Computed values

At the r2SCAN level, Ti replacing Zn (TiZn) in zinc blende ZnS [#216] (defect charge of +2) shows a mean Bader charge per atom for 4 S atoms lying 2.3 Å from the defect center of -0.96 e and a mean Bader charge per atom for 11 Zn atoms lying 3.9 Å from the defect center of 0.94 e.

At the r2SCAN level, the As–S complex (AsGa–SAs) in GaAs (gallium(III) arsenide) (charge +1, atom: S with 3 Ga at 2.35 to 2.36 Å, part of the defect) shows a ground-state partial charge on sulfur from Bader analysis of -0.88 e.

At the r2SCAN on r2SCAN+rVV10 geometries level, an S atom (in CH3O3S; bonded to 3 O and C) of reacted MeSO3H (split into CH3O3S (on Ti) and H (on O)) on hydroxyl-covered anatase TiO2(001) with a terminal OH density of 4.7 × 10¹⁴ cm⁻² (surface coverage 0.78 nm⁻²) (remark: the real surface's full reconstruction is left out; other products may be lower) shows an initial-state Bader charge of S (no core hole) of 3.24 e, an atoms-in-molecules (AIM) charge on S with the core vacancy present and its charge counted of 2.40 e and an extra electrons in the adsorbate's Bader volumes with the core hole relative to the ground state (overestimate of charge transfer) of 0.19.

According to r2SCAN, the F–Nb complex (FS–NbMo) in 2H-molybdenum(IV) sulfide [#194] (2H polytype, at the measured lattice, charge 0, atom: S with 2 Mo at 2.41 to 2.42 Å and 1 Nb at 2.43 Å, 2.4 Å from the defect) has a ground-state partial charge on sulfur from Bader analysis of -0.71 e and a S Bader charge variation ΔQ with respect to the perfect lattice of -0.08 e.

At the r2SCAN on r2SCAN+rVV10 geometries level, a surface S atom (bonded to H and Ge, and to Hf of the adsorbate; level with the adsorbate-free surface's top heavy atom) beside the adsorbed product of the step S-H* + HfCl4 → S-HfCl3* + HCl on Ge(100)-(2×1), with one SH and one H on each dimer, and every SH on the same side of the row (coverage 0.78 per nm²) (remark: the product may have lower forms) shows an initial-state Bader charge of S (no core hole) of -0.39 e and an atoms-in-molecules (AIM) charge on S with the core vacancy present and its charge counted of -0.32 e.